Task: estimate the DFT-r2SCAN result for SrGa2S4 [Fddd] (at 600 K).
Answer: median MFP of heat-carrying phonons 34 nm, v$_{median}$ of heat-carrying phonons 2.5 km/s and median relaxation time of heat-carrying phonons 11 ps

Q: What does DFT-r2SCAN give for Ca$_{2}$Ti$_{3}$O$_{8}$ (calcium titanium oxide) [No. 12]?
A: The vib. free energy (50 K) is 69 meV per atom, the vib. free energy (100 K) is 68 meV per atom, the vib. free energy (200 K) is 60 meV per atom, the vib. free energy (298 K) is 46 meV per atom, the vib. free energy (600 K) is -35 meV per atom and the vib. free energy (1000 K) is -197 meV per atom.